Relaxed structures from a DFT study of an adlayer of atomic H on Al/Cu-terminated η2-CuAl(001) (axes b < c < a)

They can include metastable forms and reference structures, such as a clean host or a free molecule. Learned potentials proposed many of the starting structures, and made any amorphous part.

A slab (Al60Cu55H5), relaxed in rev-vdW-DF2 with the first 80 atoms held:
120
Lattice="11.861 0 0 -5.7262 10.3872 0 0 0 27.5" pbc="T T F"
Al 3.222 1.439 6
Cu 5.719 1.651 6.026
Al -0.295 3.516 6
Cu 2.202 3.728 6.026
Al 8.048 5.594 6
Cu -1.315 5.806 6.026
Al 4.531 7.671 6
Cu 7.028 7.883 6.026
Al 1.013 9.749 6
Cu 3.511 9.961 6.026
Al 8.217 1.863 6.053
Al 4.699 3.94 6.053
Al 1.182 6.018 6.053
Al -2.335 8.095 6.053
Al 6.008 10.173 6.053
Cu 1.074 1.818 7.314
Cu 9.417 3.895 7.314
Cu 5.9 5.973 7.314
Cu 2.382 8.05 7.314
Cu -1.135 10.128 7.314
Cu 10.333 1.429 7.399
Cu 6.815 3.507 7.399
Cu 3.298 5.584 7.399
Cu -0.219 7.662 7.399
Cu -3.737 9.739 7.399
Al 5.745 1.694 8.638
Al 2.228 3.772 8.638
Al -1.29 5.849 8.638
Al 7.054 7.926 8.638
Al 3.536 10.004 8.638
Al 2.954 0.985 8.86
Al -0.563 3.063 8.86
Al 7.78 5.14 8.86
Al 4.263 7.217 8.86
Al 0.745 9.295 8.86
Al 0.163 0.276 9.083
Al 8.507 2.353 9.083
Al 4.989 4.431 9.083
Al 1.472 6.508 9.083
Al -2.046 8.586 9.083
Cu 7.436 0.541 10.321
Cu 3.919 2.618 10.321
Cu 0.401 4.696 10.321
Cu -3.116 6.773 10.321
Cu 5.227 8.851 10.321
Cu 4.834 0.152 10.406
Cu 1.317 2.229 10.406
Cu -2.201 4.307 10.406
Cu 6.143 6.384 10.406
Cu 2.625 8.462 10.406
Al 9.552 0.107 11.668
Cu 0.189 0.319 11.694
Al 2.686 0.531 11.72
Al 6.035 2.185 11.668
Cu 8.532 2.397 11.694
Al -0.832 2.608 11.72
Al 2.517 4.262 11.668
Cu 5.015 4.474 11.694
Al 7.512 4.686 11.72
Al -1 6.34 11.668
Cu 1.497 6.551 11.694
Al 3.995 6.763 11.72
Al -4.518 8.417 11.668
Cu -2.02 8.629 11.694
Al 0.477 8.841 11.72
Cu 7.404 0.486 12.982
Cu 3.886 2.564 12.982
Cu 0.369 4.641 12.982
Cu -3.148 6.718 12.982
Cu 5.195 8.796 12.982
Cu 4.802 0.097 13.067
Cu 1.284 2.175 13.067
Cu -2.233 4.252 13.067
Cu 6.111 6.33 13.067
Cu 2.593 8.407 13.067
Al 0.214 0.362 14.305
Al 8.557 2.44 14.305
Al 5.04 4.517 14.305
Al 1.523 6.595 14.305
Al -1.995 8.672 14.305
Al 2.266 3.837 14.517
Al 7.115 8.007 14.519
Al 5.751 1.741 14.586
Al -1.272 5.869 14.631
Al 3.527 10.019 14.628
Al 2.944 1.034 14.725
Al -0.508 3.092 14.724
Al 7.77 5.2 14.711
Al 0.766 9.323 14.707
Al 4.309 7.256 14.778
Cu 10.254 1.317 16.028
Cu 6.75 3.386 16.021
Cu 3.225 5.442 15.989
Cu -0.266 7.534 16.038
Cu 7.697 1.021 16.116
Cu -3.808 9.598 16.079
Cu 4.205 3.048 16.173
Cu 0.663 5.159 16.202
Cu -2.819 7.226 16.198
Cu 5.439 9.301 16.182
Al 0.595 1.012 17.102
Al 8.951 3.116 17.137
Al 5.411 5.15 17.091
Al -1.535 9.372 17.098
Cu 3.067 1.154 17.204
Cu -0.465 3.24 17.205
Cu 7.881 5.319 17.189
Al 1.892 7.189 17.226
Cu 0.922 9.46 17.158
Al 2.025 3.417 17.306
Cu 4.326 7.401 17.303
Al 6.826 7.569 17.309
Al 5.63 1.424 17.622
Al -1.45 5.579 17.661
Al 3.398 9.921 17.712
H 1.791 9.202 18.437
H 3.186 7.265 18.474
H 5.936 1.912 19.116
H -1.147 6.101 19.145
H 3.86 10.352 19.179

A slab (Al60Cu55H8), relaxed in rev-vdW-DF2 with the first 80 atoms held:
123
Lattice="11.861 0 0 -5.7262 10.3872 0 0 0 27.5" pbc="T T F"
Al 3.222 1.439 6
Cu 5.719 1.651 6.026
Al -0.295 3.516 6
Cu 2.202 3.728 6.026
Al 8.048 5.594 6
Cu -1.315 5.806 6.026
Al 4.531 7.671 6
Cu 7.028 7.883 6.026
Al 1.013 9.749 6
Cu 3.511 9.961 6.026
Al 8.217 1.863 6.053
Al 4.699 3.94 6.053
Al 1.182 6.018 6.053
Al -2.335 8.095 6.053
Al 6.008 10.173 6.053
Cu 1.074 1.818 7.314
Cu 9.417 3.895 7.314
Cu 5.9 5.973 7.314
Cu 2.382 8.05 7.314
Cu -1.135 10.128 7.314
Cu 10.333 1.429 7.399
Cu 6.815 3.507 7.399
Cu 3.298 5.584 7.399
Cu -0.219 7.662 7.399
Cu -3.737 9.739 7.399
Al 5.745 1.694 8.638
Al 2.228 3.772 8.638
Al -1.29 5.849 8.638
Al 7.054 7.926 8.638
Al 3.536 10.004 8.638
Al 2.954 0.985 8.86
Al -0.563 3.063 8.86
Al 7.78 5.14 8.86
Al 4.263 7.217 8.86
Al 0.745 9.295 8.86
Al 0.163 0.276 9.083
Al 8.507 2.353 9.083
Al 4.989 4.431 9.083
Al 1.472 6.508 9.083
Al -2.046 8.586 9.083
Cu 7.436 0.541 10.321
Cu 3.919 2.618 10.321
Cu 0.401 4.696 10.321
Cu -3.116 6.773 10.321
Cu 5.227 8.851 10.321
Cu 4.834 0.152 10.406
Cu 1.317 2.229 10.406
Cu -2.201 4.307 10.406
Cu 6.143 6.384 10.406
Cu 2.625 8.462 10.406
Al 9.552 0.107 11.668
Cu 0.189 0.319 11.694
Al 2.686 0.531 11.72
Al 6.035 2.185 11.668
Cu 8.532 2.397 11.694
Al -0.832 2.608 11.72
Al 2.517 4.262 11.668
Cu 5.015 4.474 11.694
Al 7.512 4.686 11.72
Al -1 6.34 11.668
Cu 1.497 6.551 11.694
Al 3.995 6.763 11.72
Al -4.518 8.417 11.668
Cu -2.02 8.629 11.694
Al 0.477 8.841 11.72
Cu 7.404 0.486 12.982
Cu 3.886 2.564 12.982
Cu 0.369 4.641 12.982
Cu -3.148 6.718 12.982
Cu 5.195 8.796 12.982
Cu 4.802 0.097 13.067
Cu 1.284 2.175 13.067
Cu -2.233 4.252 13.067
Cu 6.111 6.33 13.067
Cu 2.593 8.407 13.067
Al 0.214 0.362 14.305
Al 8.557 2.44 14.305
Al 5.04 4.517 14.305
Al 1.523 6.595 14.305
Al -1.995 8.672 14.305
Al 5.792 1.727 14.539
Al 2.278 3.859 14.514
Al -1.225 5.931 14.514
Al 7.086 7.979 14.586
Al 3.539 10.028 14.57
Al 4.268 7.243 14.729
Al 0.768 9.308 14.736
Al 2.946 1.068 14.766
Al -0.511 3.142 14.803
Al 7.837 5.193 14.78
Cu 10.246 1.314 15.924
Cu 6.748 3.376 15.954
Cu -0.299 7.514 16.047
Cu 7.7 0.976 16.148
Cu 4.241 3.021 16.056
Cu 3.235 5.425 16.064
Cu 5.473 9.309 16.126
Cu -3.812 9.631 16.065
Cu -2.893 7.232 16.215
Cu 0.703 5.185 16.342
Al 8.921 3.032 17.1
Al -1.565 9.391 17.096
Al 0.491 0.915 17.213
Al 5.468 5.199 17.159
Cu 4.372 7.411 17.186
Cu 0.891 9.457 17.205
Cu 3.023 1.175 17.266
Cu -0.445 3.183 17.333
Al 2.095 3.438 17.31
Cu 7.878 5.282 17.308
Al -1.525 5.474 17.346
Al 1.952 7.28 17.282
Al 5.64 1.427 17.596
Al 6.85 7.756 17.643
Al 3.473 9.865 17.605
H -0.045 2.051 18.484
H 2.652 2.238 18.484
H 6.745 5.132 18.474
H 3.401 7.443 18.459
H 1.399 8.624 18.468
H 5.822 2.058 19.057
H 3.717 10.261 19.132
H 7.205 8.127 19.157

A slab (Al60Cu55H8), relaxed in rev-vdW-DF2 with the first 80 atoms held:
123
Lattice="11.861 0 0 -5.7262 10.3872 0 0 0 27.5" pbc="T T F"
Al 3.222 1.439 6
Cu 5.719 1.651 6.026
Al -0.295 3.516 6
Cu 2.202 3.728 6.026
Al 8.048 5.594 6
Cu -1.315 5.806 6.026
Al 4.531 7.671 6
Cu 7.028 7.883 6.026
Al 1.013 9.749 6
Cu 3.511 9.961 6.026
Al 8.217 1.863 6.053
Al 4.699 3.94 6.053
Al 1.182 6.018 6.053
Al -2.335 8.095 6.053
Al 6.008 10.173 6.053
Cu 1.074 1.818 7.314
Cu 9.417 3.895 7.314
Cu 5.9 5.973 7.314
Cu 2.382 8.05 7.314
Cu -1.135 10.128 7.314
Cu 10.333 1.429 7.399
Cu 6.815 3.507 7.399
Cu 3.298 5.584 7.399
Cu -0.219 7.662 7.399
Cu -3.737 9.739 7.399
Al 5.745 1.694 8.638
Al 2.228 3.772 8.638
Al -1.29 5.849 8.638
Al 7.054 7.926 8.638
Al 3.536 10.004 8.638
Al 2.954 0.985 8.86
Al -0.563 3.063 8.86
Al 7.78 5.14 8.86
Al 4.263 7.217 8.86
Al 0.745 9.295 8.86
Al 0.163 0.276 9.083
Al 8.507 2.353 9.083
Al 4.989 4.431 9.083
Al 1.472 6.508 9.083
Al -2.046 8.586 9.083
Cu 7.436 0.541 10.321
Cu 3.919 2.618 10.321
Cu 0.401 4.696 10.321
Cu -3.116 6.773 10.321
Cu 5.227 8.851 10.321
Cu 4.834 0.152 10.406
Cu 1.317 2.229 10.406
Cu -2.201 4.307 10.406
Cu 6.143 6.384 10.406
Cu 2.625 8.462 10.406
Al 9.552 0.107 11.668
Cu 0.189 0.319 11.694
Al 2.686 0.531 11.72
Al 6.035 2.185 11.668
Cu 8.532 2.397 11.694
Al -0.832 2.608 11.72
Al 2.517 4.262 11.668
Cu 5.015 4.474 11.694
Al 7.512 4.686 11.72
Al -1 6.34 11.668
Cu 1.497 6.551 11.694
Al 3.995 6.763 11.72
Al -4.518 8.417 11.668
Cu -2.02 8.629 11.694
Al 0.477 8.841 11.72
Cu 7.404 0.486 12.982
Cu 3.886 2.564 12.982
Cu 0.369 4.641 12.982
Cu -3.148 6.718 12.982
Cu 5.195 8.796 12.982
Cu 4.802 0.097 13.067
Cu 1.284 2.175 13.067
Cu -2.233 4.252 13.067
Cu 6.111 6.33 13.067
Cu 2.593 8.407 13.067
Al 0.214 0.362 14.305
Al 8.557 2.44 14.305
Al 5.04 4.517 14.305
Al 1.523 6.595 14.305
Al -1.995 8.672 14.305
Al 7.119 8.019 14.527
Al 5.779 1.752 14.558
Al 2.232 3.755 14.625
Al -1.275 5.898 14.612
Al 3.52 10.008 14.616
Al 2.968 1.004 14.72
Al -0.535 3.101 14.743
Al 7.772 5.202 14.707
Al 0.762 9.322 14.712
Al 4.323 7.262 14.778
Cu 10.242 1.308 15.951
Cu 6.76 3.39 16.015
Cu 3.235 5.447 15.953
Cu 7.692 1.019 16.11
Cu 4.206 3.061 16.099
Cu -0.269 7.533 16.058
Cu -3.834 9.62 16.103
Cu 0.679 5.11 16.181
Cu -2.812 7.24 16.223
Cu 5.426 9.303 16.198
Al 8.986 3.117 17.103
Al 5.398 5.128 17.113
Al -1.547 9.416 17.088
Al 0.535 0.976 17.21
Cu 3.018 1.214 17.176
Cu -0.408 3.204 17.24
Cu 7.891 5.314 17.181
Al 1.877 7.154 17.233
Cu 0.921 9.459 17.167
Cu 4.314 7.394 17.302
Al 6.811 7.554 17.312
Al 5.606 1.454 17.586
Al 2.208 3.641 17.713
Al -1.408 5.557 17.673
Al 3.41 9.948 17.709
H 0.035 2.192 18.444
H 1.822 9.269 18.44
H 2.469 1.943 18.457
H 3.165 7.254 18.466
H 5.896 1.954 19.077
H 2.409 4.328 19.144
H 9.639 0.035 19.151
H -1.139 6.105 19.154

A slab (Al60Cu55H8), relaxed in rev-vdW-DF2 with the first 80 atoms held:
123
Lattice="11.861 0 0 -5.7262 10.3872 0 0 0 27.5" pbc="T T F"
Al 3.222 1.439 6
Cu 5.719 1.651 6.026
Al -0.295 3.516 6
Cu 2.202 3.728 6.026
Al 8.048 5.594 6
Cu -1.315 5.806 6.026
Al 4.531 7.671 6
Cu 7.028 7.883 6.026
Al 1.013 9.749 6
Cu 3.511 9.961 6.026
Al 8.217 1.863 6.053
Al 4.699 3.94 6.053
Al 1.182 6.018 6.053
Al -2.335 8.095 6.053
Al 6.008 10.173 6.053
Cu 1.074 1.818 7.314
Cu 9.417 3.895 7.314
Cu 5.9 5.973 7.314
Cu 2.382 8.05 7.314
Cu -1.135 10.128 7.314
Cu 10.333 1.429 7.399
Cu 6.815 3.507 7.399
Cu 3.298 5.584 7.399
Cu -0.219 7.662 7.399
Cu -3.737 9.739 7.399
Al 5.745 1.694 8.638
Al 2.228 3.772 8.638
Al -1.29 5.849 8.638
Al 7.054 7.926 8.638
Al 3.536 10.004 8.638
Al 2.954 0.985 8.86
Al -0.563 3.063 8.86
Al 7.78 5.14 8.86
Al 4.263 7.217 8.86
Al 0.745 9.295 8.86
Al 0.163 0.276 9.083
Al 8.507 2.353 9.083
Al 4.989 4.431 9.083
Al 1.472 6.508 9.083
Al -2.046 8.586 9.083
Cu 7.436 0.541 10.321
Cu 3.919 2.618 10.321
Cu 0.401 4.696 10.321
Cu -3.116 6.773 10.321
Cu 5.227 8.851 10.321
Cu 4.834 0.152 10.406
Cu 1.317 2.229 10.406
Cu -2.201 4.307 10.406
Cu 6.143 6.384 10.406
Cu 2.625 8.462 10.406
Al 9.552 0.107 11.668
Cu 0.189 0.319 11.694
Al 2.686 0.531 11.72
Al 6.035 2.185 11.668
Cu 8.532 2.397 11.694
Al -0.832 2.608 11.72
Al 2.517 4.262 11.668
Cu 5.015 4.474 11.694
Al 7.512 4.686 11.72
Al -1 6.34 11.668
Cu 1.497 6.551 11.694
Al 3.995 6.763 11.72
Al -4.518 8.417 11.668
Cu -2.02 8.629 11.694
Al 0.477 8.841 11.72
Cu 7.404 0.486 12.982
Cu 3.886 2.564 12.982
Cu 0.369 4.641 12.982
Cu -3.148 6.718 12.982
Cu 5.195 8.796 12.982
Cu 4.802 0.097 13.067
Cu 1.284 2.175 13.067
Cu -2.233 4.252 13.067
Cu 6.111 6.33 13.067
Cu 2.593 8.407 13.067
Al 0.214 0.362 14.305
Al 8.557 2.44 14.305
Al 5.04 4.517 14.305
Al 1.523 6.595 14.305
Al -1.995 8.672 14.305
Al 5.813 1.794 14.518
Al -1.248 5.93 14.483
Al 7.063 7.983 14.536
Al 2.248 3.823 14.6
Al 3.554 9.979 14.625
Al 4.276 7.242 14.711
Al 3.01 1.04 14.775
Al -0.567 3.136 14.76
Al 7.844 5.152 14.77
Al 0.743 9.358 14.786
Cu -3.8 9.611 15.949
Cu 10.297 1.272 15.953
Cu -2.917 7.208 16.026
Cu -0.318 7.513 16
Cu 6.751 3.356 16.134
Cu 3.219 5.47 16.062
Cu 5.542 9.319 16.142
Cu 7.741 0.921 16.203
Cu 4.157 3.072 16.22
Cu 0.676 5.146 16.222
Al 5.46 5.255 17.118
Al -1.647 9.252 17.1
Al 0.63 1.012 17.188
Al 8.962 2.973 17.191
Al 1.875 7.197 17.239
Cu 4.337 7.448 17.162
Cu 3.061 1.119 17.3
Al 5.541 1.298 17.325
Cu -0.473 3.219 17.262
Cu 7.923 5.285 17.272
Al -1.485 5.547 17.287
Cu 0.862 9.418 17.309
Al 6.893 7.692 17.569
Al 2.047 3.544 17.672
Al 3.553 9.861 17.708
H 3.652 8.112 18.414
H 1.945 0.983 18.48
H -1.607 3.068 18.455
H -2.8 5.5 18.469
H 1.294 8.344 18.48
H 7.288 8.178 19.043
H 9.45 0.113 19.164
H 2.397 3.931 19.184

A slab (Al60Cu55H8), relaxed in rev-vdW-DF2 with the first 80 atoms held:
123
Lattice="11.861 0 0 -5.7262 10.3872 0 0 0 27.5" pbc="T T F"
Al 3.222 1.439 6
Cu 5.719 1.651 6.026
Al -0.295 3.516 6
Cu 2.202 3.728 6.026
Al 8.048 5.594 6
Cu -1.315 5.806 6.026
Al 4.531 7.671 6
Cu 7.028 7.883 6.026
Al 1.013 9.749 6
Cu 3.511 9.961 6.026
Al 8.217 1.863 6.053
Al 4.699 3.94 6.053
Al 1.182 6.018 6.053
Al -2.335 8.095 6.053
Al 6.008 10.173 6.053
Cu 1.074 1.818 7.314
Cu 9.417 3.895 7.314
Cu 5.9 5.973 7.314
Cu 2.382 8.05 7.314
Cu -1.135 10.128 7.314
Cu 10.333 1.429 7.399
Cu 6.815 3.507 7.399
Cu 3.298 5.584 7.399
Cu -0.219 7.662 7.399
Cu -3.737 9.739 7.399
Al 5.745 1.694 8.638
Al 2.228 3.772 8.638
Al -1.29 5.849 8.638
Al 7.054 7.926 8.638
Al 3.536 10.004 8.638
Al 2.954 0.985 8.86
Al -0.563 3.063 8.86
Al 7.78 5.14 8.86
Al 4.263 7.217 8.86
Al 0.745 9.295 8.86
Al 0.163 0.276 9.083
Al 8.507 2.353 9.083
Al 4.989 4.431 9.083
Al 1.472 6.508 9.083
Al -2.046 8.586 9.083
Cu 7.436 0.541 10.321
Cu 3.919 2.618 10.321
Cu 0.401 4.696 10.321
Cu -3.116 6.773 10.321
Cu 5.227 8.851 10.321
Cu 4.834 0.152 10.406
Cu 1.317 2.229 10.406
Cu -2.201 4.307 10.406
Cu 6.143 6.384 10.406
Cu 2.625 8.462 10.406
Al 9.552 0.107 11.668
Cu 0.189 0.319 11.694
Al 2.686 0.531 11.72
Al 6.035 2.185 11.668
Cu 8.532 2.397 11.694
Al -0.832 2.608 11.72
Al 2.517 4.262 11.668
Cu 5.015 4.474 11.694
Al 7.512 4.686 11.72
Al -1 6.34 11.668
Cu 1.497 6.551 11.694
Al 3.995 6.763 11.72
Al -4.518 8.417 11.668
Cu -2.02 8.629 11.694
Al 0.477 8.841 11.72
Cu 7.404 0.486 12.982
Cu 3.886 2.564 12.982
Cu 0.369 4.641 12.982
Cu -3.148 6.718 12.982
Cu 5.195 8.796 12.982
Cu 4.802 0.097 13.067
Cu 1.284 2.175 13.067
Cu -2.233 4.252 13.067
Cu 6.111 6.33 13.067
Cu 2.593 8.407 13.067
Al 0.214 0.362 14.305
Al 8.557 2.44 14.305
Al 5.04 4.517 14.305
Al 1.523 6.595 14.305
Al -1.995 8.672 14.305
Al 7.121 8.007 14.488
Al 5.775 1.745 14.58
Al 2.22 3.788 14.645
Al -1.284 5.888 14.582
Al 3.561 10.021 14.629
Al 2.966 1.02 14.741
Al -0.539 3.096 14.712
Al 7.766 5.199 14.724
Al 4.315 7.256 14.738
Al 0.781 9.329 14.733
Cu 10.291 1.307 16.037
Cu 6.751 3.368 16.048
Cu 3.206 5.488 16.033
Cu -0.301 7.548 15.954
Cu -3.803 9.594 15.994
Cu 0.66 5.186 16.14
Cu 7.71 0.978 16.191
Cu 4.165 3.058 16.179
Cu -2.819 7.217 16.192
Cu 5.503 9.319 16.166
Al 9.005 3.136 17.113
Al 5.407 5.152 17.116
Al -1.562 9.396 17.052
Al 0.592 0.958 17.222
Cu 3.017 1.189 17.236
Cu -0.389 3.227 17.165
Cu 7.886 5.31 17.197
Cu 4.342 7.413 17.212
Cu 0.888 9.449 17.226
Al 1.847 7.201 17.271
Al 6.845 7.567 17.277
Al -1.412 5.582 17.619
Al 5.601 1.454 17.676
Al 2.118 3.666 17.726
Al 3.465 9.847 17.702
H 1.92 1.076 18.444
H 0.495 2.985 18.437
H 3.449 7.971 18.379
H 1.232 8.421 18.45
H -1.065 6.108 19.093
H 5.901 1.966 19.163
H 2.566 4.15 19.18
H 3.691 10.369 19.193

A slab (Al60Cu55H10), relaxed in rev-vdW-DF2 with the first 80 atoms held:
125
Lattice="11.861 0 0 -5.7262 10.3872 0 0 0 27.5" pbc="T T F"
Al 3.222 1.439 6
Cu 5.719 1.651 6.026
Al -0.295 3.516 6
Cu 2.202 3.728 6.026
Al 8.048 5.594 6
Cu -1.315 5.806 6.026
Al 4.531 7.671 6
Cu 7.028 7.883 6.026
Al 1.013 9.749 6
Cu 3.511 9.961 6.026
Al 8.217 1.863 6.053
Al 4.699 3.94 6.053
Al 1.182 6.018 6.053
Al -2.335 8.095 6.053
Al 6.008 10.173 6.053
Cu 1.074 1.818 7.314
Cu 9.417 3.895 7.314
Cu 5.9 5.973 7.314
Cu 2.382 8.05 7.314
Cu -1.135 10.128 7.314
Cu 10.333 1.429 7.399
Cu 6.815 3.507 7.399
Cu 3.298 5.584 7.399
Cu -0.219 7.662 7.399
Cu -3.737 9.739 7.399
Al 5.745 1.694 8.638
Al 2.228 3.772 8.638
Al -1.29 5.849 8.638
Al 7.054 7.926 8.638
Al 3.536 10.004 8.638
Al 2.954 0.985 8.86
Al -0.563 3.063 8.86
Al 7.78 5.14 8.86
Al 4.263 7.217 8.86
Al 0.745 9.295 8.86
Al 0.163 0.276 9.083
Al 8.507 2.353 9.083
Al 4.989 4.431 9.083
Al 1.472 6.508 9.083
Al -2.046 8.586 9.083
Cu 7.436 0.541 10.321
Cu 3.919 2.618 10.321
Cu 0.401 4.696 10.321
Cu -3.116 6.773 10.321
Cu 5.227 8.851 10.321
Cu 4.834 0.152 10.406
Cu 1.317 2.229 10.406
Cu -2.201 4.307 10.406
Cu 6.143 6.384 10.406
Cu 2.625 8.462 10.406
Al 9.552 0.107 11.668
Cu 0.189 0.319 11.694
Al 2.686 0.531 11.72
Al 6.035 2.185 11.668
Cu 8.532 2.397 11.694
Al -0.832 2.608 11.72
Al 2.517 4.262 11.668
Cu 5.015 4.474 11.694
Al 7.512 4.686 11.72
Al -1 6.34 11.668
Cu 1.497 6.551 11.694
Al 3.995 6.763 11.72
Al -4.518 8.417 11.668
Cu -2.02 8.629 11.694
Al 0.477 8.841 11.72
Cu 7.404 0.486 12.982
Cu 3.886 2.564 12.982
Cu 0.369 4.641 12.982
Cu -3.148 6.718 12.982
Cu 5.195 8.796 12.982
Cu 4.802 0.097 13.067
Cu 1.284 2.175 13.067
Cu -2.233 4.252 13.067
Cu 6.111 6.33 13.067
Cu 2.593 8.407 13.067
Al 0.214 0.362 14.305
Al 8.557 2.44 14.305
Al 5.04 4.517 14.305
Al 1.523 6.595 14.305
Al -1.995 8.672 14.305
Al 5.776 1.748 14.556
Al 2.239 3.756 14.64
Al -1.251 5.911 14.589
Al 7.088 7.977 14.599
Al 3.525 10.004 14.621
Al 2.973 1.013 14.714
Al -0.539 3.105 14.738
Al 7.797 5.191 14.732
Al 4.278 7.257 14.729
Al 0.761 9.321 14.715
Cu 10.242 1.314 15.946
Cu 6.758 3.39 15.963
Cu 3.257 5.44 15.973
Cu 7.697 1.014 16.108
Cu 4.228 3.083 16.128
Cu -0.274 7.531 16.067
Cu -3.817 9.634 16.055
Cu 0.681 5.117 16.186
Cu -2.849 7.235 16.204
Cu 5.46 9.306 16.169
Al 8.98 3.125 17.085
Al -1.564 9.405 17.108
Al 0.542 0.965 17.209
Cu 3.025 1.217 17.169
Cu -0.413 3.206 17.233
Al 5.464 5.195 17.158
Cu 7.895 5.314 17.219
Al 1.917 7.19 17.198
Cu 4.349 7.41 17.215
Cu 0.907 9.465 17.169
Al 5.607 1.454 17.582
Al 2.196 3.642 17.719
Al -1.421 5.586 17.686
Al 6.879 7.736 17.662
Al 3.435 9.905 17.701
H 2.428 1.934 18.436
H 0.019 2.18 18.43
H 6.818 5.322 18.429
H 3.242 7.321 18.415
H 1.823 9.289 18.436
H 9.663 0.032 19.129
H 5.935 1.995 19.052
H 2.409 4.331 19.146
H -1.095 6.121 19.16
H 7.214 8.14 19.17

A slab (Al60Cu55H10), relaxed in rev-vdW-DF2 with the first 80 atoms held:
125
Lattice="11.861 0 0 -5.7262 10.3872 0 0 0 27.5" pbc="T T F"
Al 3.222 1.439 6
Cu 5.719 1.651 6.026
Al -0.295 3.516 6
Cu 2.202 3.728 6.026
Al 8.048 5.594 6
Cu -1.315 5.806 6.026
Al 4.531 7.671 6
Cu 7.028 7.883 6.026
Al 1.013 9.749 6
Cu 3.511 9.961 6.026
Al 8.217 1.863 6.053
Al 4.699 3.94 6.053
Al 1.182 6.018 6.053
Al -2.335 8.095 6.053
Al 6.008 10.173 6.053
Cu 1.074 1.818 7.314
Cu 9.417 3.895 7.314
Cu 5.9 5.973 7.314
Cu 2.382 8.05 7.314
Cu -1.135 10.128 7.314
Cu 10.333 1.429 7.399
Cu 6.815 3.507 7.399
Cu 3.298 5.584 7.399
Cu -0.219 7.662 7.399
Cu -3.737 9.739 7.399
Al 5.745 1.694 8.638
Al 2.228 3.772 8.638
Al -1.29 5.849 8.638
Al 7.054 7.926 8.638
Al 3.536 10.004 8.638
Al 2.954 0.985 8.86
Al -0.563 3.063 8.86
Al 7.78 5.14 8.86
Al 4.263 7.217 8.86
Al 0.745 9.295 8.86
Al 0.163 0.276 9.083
Al 8.507 2.353 9.083
Al 4.989 4.431 9.083
Al 1.472 6.508 9.083
Al -2.046 8.586 9.083
Cu 7.436 0.541 10.321
Cu 3.919 2.618 10.321
Cu 0.401 4.696 10.321
Cu -3.116 6.773 10.321
Cu 5.227 8.851 10.321
Cu 4.834 0.152 10.406
Cu 1.317 2.229 10.406
Cu -2.201 4.307 10.406
Cu 6.143 6.384 10.406
Cu 2.625 8.462 10.406
Al 9.552 0.107 11.668
Cu 0.189 0.319 11.694
Al 2.686 0.531 11.72
Al 6.035 2.185 11.668
Cu 8.532 2.397 11.694
Al -0.832 2.608 11.72
Al 2.517 4.262 11.668
Cu 5.015 4.474 11.694
Al 7.512 4.686 11.72
Al -1 6.34 11.668
Cu 1.497 6.551 11.694
Al 3.995 6.763 11.72
Al -4.518 8.417 11.668
Cu -2.02 8.629 11.694
Al 0.477 8.841 11.72
Cu 7.404 0.486 12.982
Cu 3.886 2.564 12.982
Cu 0.369 4.641 12.982
Cu -3.148 6.718 12.982
Cu 5.195 8.796 12.982
Cu 4.802 0.097 13.067
Cu 1.284 2.175 13.067
Cu -2.233 4.252 13.067
Cu 6.111 6.33 13.067
Cu 2.593 8.407 13.067
Al 0.214 0.362 14.305
Al 8.557 2.44 14.305
Al 5.04 4.517 14.305
Al 1.523 6.595 14.305
Al -1.995 8.672 14.305
Al 2.215 3.752 14.638
Al -1.299 5.882 14.643
Al 7.111 7.948 14.585
Al 3.524 10.065 14.587
Al 2.954 0.994 14.67
Al 5.768 1.701 14.665
Al -0.56 3.064 14.668
Al 7.777 5.164 14.674
Al 4.306 7.253 14.724
Al 0.767 9.303 14.678
Cu 3.224 5.487 15.928
Cu -3.874 9.652 16.046
Cu 10.311 1.263 16.052
Cu 6.765 3.392 16.081
Cu -0.314 7.569 16.057
Cu 5.438 9.217 16.086
Cu 7.744 1.031 16.224
Cu 4.184 3.116 16.17
Cu 0.686 5.168 16.152
Cu -2.834 7.281 16.21
Cu 2.813 1.328 17.105
Cu -0.213 3.108 17.105
Al 9.117 3.137 17.086
Al 1.924 7.307 17.08
Al -1.681 9.499 17.099
Al 5.421 5.175 17.178
Cu 7.918 5.284 17.158
Cu 0.759 9.512 17.166
Cu 4.368 7.348 17.25
Al 0.331 0.584 17.625
H 1.321 2.248 17.607
Al 6.877 7.802 17.642
Al 5.392 1.512 17.675
Al 2.284 3.896 17.691
Al -1.298 5.476 17.652
Al 3.47 9.682 17.704
H 7.427 0.312 17.769
H -3.302 6.645 17.765
H 4.807 6.341 18.457
H 5.797 1.964 19.15
H -1.094 6.025 19.136
H 0.229 0.373 19.197
H 2.47 4.204 19.243
H 7.121 8.11 19.182
H 3.67 10.224 19.188
